First-principles data

formula & symmetry & system & theory & electron effective mass [m0] \\
\hline
tetragonal LiBS$_2$ & I$\bar{4}$2d & - & r2SCAN, without spin-orbit coupling, over all directions & 0.42 \\
trigonal PrCs$_2$Te$_2$Br & P$\bar{3}$m1, no. 164 & - & r2SCAN+rVV10 & 0.68 \\
monoclinic TlGa$_3$(BO$_3$)$_4$ & P2$_1$/c & - & r2SCAN+rVV10 & 0.64 \\
orthorhombic ordered Mg$_{0.75}$Zn$_{0.25}$O & Pmma & - & HSE06 with spin-orbit coupling where it matters, over all directions & 0.34 \\
orthorhombic ZnBeS$_2$ & Pna2$_1$ & - & r2SCAN, without spin-orbit coupling, over all directions & 0.51 \\
GeAs2O7 & Pnn2 & - & r2SCAN+rVV10 & 0.41 \\
γ-Bi$_2$MoO$_6$ & - & - & HSE06 with spin-orbit coupling where it matters, over all directions & 1.60 \\
monoclinic Ca$_3$MgCdO$_5$ & Cm & - & r2SCAN, without spin-orbit coupling, over all directions & 0.40 \\
hexagonal SrBe$_3$O$_4$ & P$\bar{6}$2c & - & HSE06 with spin-orbit coupling where it matters, over all directions & 0.50 \\
orthorhombic ZnBeGe$_2$N$_4$ & Pmn2$_1$ & - & HSE06 with spin-orbit coupling where it matters & 0.28 \\
trigonal Mg$_3$Be$_8$Al$_6$Ge$_2$N$_{16}$ & P$\bar{3}$m1 & - & r2SCAN, without spin-orbit coupling & 0.39 \\
Mg7Zn3O10 & Pmmn & carriers: electrons & HSE06 with spin-orbit coupling where it matters, over all directions & 0.51 \\
YAgO2 & R-3m & - & HSE06 with spin-orbit coupling where it matters, over all directions & 0.64 \\
Tm2(CN2)3 & R-3c & - & r2SCAN & 1.84 \\
Al2Te2Se & Cmc21 & carriers: electrons & HSE06 with spin-orbit coupling where it matters, over all directions & 0.40 \\
pyrite-type GeN$_2$ & Pa$\bar{3}$ & - & r2SCAN, without spin-orbit coupling, over all directions & 0.55 \\